Simulation summary

| formula | space group | method | remark | E_mix (ref. TeO2 and SeO2, both P41212) [meV atom⁻¹] |
|---|---|---|---|---|
| O4SeTe | C2221, no. 20 | HSEsol | doubtful: it includes the strain energy of another functional's geometry | 8.506 |
| O8Se3Te | C2, no. 5 | DFT-PBEsol | doubtful: the cell and its end members may not have kept one structure | -6.31 |